{"formula": "FePdNi", "sg": "Cmcm, no. 63", "xc": "PET-OMat-S (machine-learned potential)", "remark": "without LO-TO splitting", "highest Γ-point phonon frequency [1/cm]": 262}
{"formula": "MgAgCl3", "sg": "P21/m", "xc": "DFT (PBEsol)", "remark": "without LO-TO splitting", "highest Γ-point phonon frequency [1/cm]": 342}
{"formula": "In4Al3N7", "sg": "R3m, no. 160", "xc": "PET-OMAD-S (machine-learned potential)", "remark": "without LO-TO splitting", "highest Γ-point phonon frequency [1/cm]": 647}
{"formula": "Ca2MgAu2", "sg": "Immm", "xc": "HSE06 hybrid DFT", "remark": "without LO-TO splitting", "highest Γ-point phonon frequency [1/cm]": 241}
{"formula": "LiCrSe2", "sg": "R-3m, no. 166", "xc": "PET-OMat-S (machine-learned potential)", "remark": "without LO-TO splitting", "highest Γ-point phonon frequency [1/cm]": 275}
{"formula": "Ca2Pt4AgSb3", "sg": "P-4m2", "xc": "PET-OMat-S (machine-learned potential)", "remark": "without LO-TO splitting", "highest Γ-point phonon frequency [1/cm]": 212}
{"formula": "Ba3Ag2P4", "sg": "C2/m", "xc": "r2SCAN meta-GGA", "remark": "without LO-TO splitting", "highest Γ-point phonon frequency [1/cm]": 321}
{"formula": "SrSc2TiO6", "sg": "P4/mmm", "xc": "MACE-MPA-0 (machine-learned potential)", "remark": "without LO-TO splitting", "highest Γ-point phonon frequency [1/cm]": 789}
{"formula": "MoIr2Co", "sg": "Ama2, no. 40", "xc": "PET-OMat-S (machine-learned potential)", "remark": "without LO-TO splitting", "highest Γ-point phonon frequency [1/cm]": 223}
{"formula": "NaLaZr2O6", "sg": "Pmn21, no. 31", "xc": "MACE-MPA-0 (machine-learned potential)", "remark": "without LO-TO splitting", "highest Γ-point phonon frequency [1/cm]": 715}
{"formula": "LaAu2Si2", "sg": "P4/nmm, no. 129", "xc": "PET-OMat-S (machine-learned potential)", "remark": "without LO-TO splitting", "highest Γ-point phonon frequency [1/cm]": 314}
{"formula": "Ag4CuIn", "sg": "F-43m, no. 216", "xc": "MACE-MPA-0 (machine-learned potential)", "remark": "without LO-TO splitting", "highest Γ-point phonon frequency [1/cm]": 245}